Simulation summary

β-Ga2O3(010), hydroxylated, terminal OH 5.8 nm⁻², bridging OH 5.8 nm⁻², reaction OH* + EtOH → OEt* + H2O (surface group's replacement), 1.37 nm² cell / transition-state theory on r2SCAN+rVV10 (remark: not checked against measurements; the barrier may be largely the molecule's release from another site; the products lie above the transition state) / log10 of the rate of crossing the barrier in s⁻¹ (from the gas at 1 Torr, per free site, 200 °C): 4.9 / log10 of the rate of crossing the barrier in s⁻¹ (from the gas at 1 Torr, per free site, 300 °C): 4.2 / log10 of the rate of crossing the barrier in s⁻¹ (from the gas at 1 Torr, per free site, 400 °C): 3.7 / log10 of the rate constant of crossing the barrier in s⁻¹ (from the adsorbed state, 100 °C): 4.3 / log10 of the rate constant of crossing the barrier in s⁻¹ (from the adsorbed state, 200 °C): 6.1 / log10 of the rate constant of crossing the barrier in s⁻¹ (from the adsorbed state, 300 °C): 7.3
interstitial fluorine just below the silicon-terminated (112) surface of tetragonal WSi2, the most weakly bound atom of an adsorbed layer of 9.7 F atoms/nm² (8 per cell), with the others left on the surface, most stable site up to 2.15 Å deep / rev-vdW-DF2 (remark: a host atom moved far off its site; metastable, as a structure with a displaced host atom lies lower) / largest displacement of a host atom (in the cell, from all its F atoms together): 1.28 Å / strain energy of the host lattice (in the cell, from all its F atoms together): 4.21 eV
amorphous In-Ga-Zn oxide (In:Ga:Zn = 1:4:1), Ga atom (bonded to 4 O; 3.71 Å from the defect) at an O vacancy holding one H (charge +1; as H on metal; the missing O was bonded to 1 In, 2 Ga and 1 Zn; nearest metals Ga at 1.8 Å, In at 2.3 Å, Ga at 2.8 Å, Zn at 2.9 Å and Zn at 3.2 Å) / DFT (r2SCAN) (remark: not checked against measurements; a learned potential made the glass; without the cell's charged background, about 0.2 eV higher per unit of positive charge; with the core hole its sign may differ) / initial-state Ga 1s binding-energy shift (relative to its element's mean in the defect-free film): 0.40 eV / initial-state Ga 1s binding-energy shift (relative to the same atom without the defect): 0.18 eV
normal-density amorphous SiO2 generated by bond switching, reaction Si-O + HCl → Si-Cl + H-O of one molecule with one Si-O bond, at one 1.64 Å bond picked for a low transition state, with the attacked Si bonded to 4 O, and the leaving O to 2 Si at an angle of 113° to the bond, in the product / r2SCAN+rVV10 (remark: the glass is a bond-switching model) / distance from the attacked Si to the leaving O: 3.51 Å / distance from the attacked Si to the molecule's Cl: 2.07 Å / distance from the molecule's Cl to the transferred H: 1.93 Å / distance from the leaving O to the transferred H: 0.97 Å